{"formula": "NbMg2N3", "sg": "C2/c", "case": "hydrogen in an interstitial position, at the chemical potential limit most favorable to the defect", "xc": "r2SCAN with HSE06 band edges", "formation energy with Fermi level in mid gap [eV]": 1.12}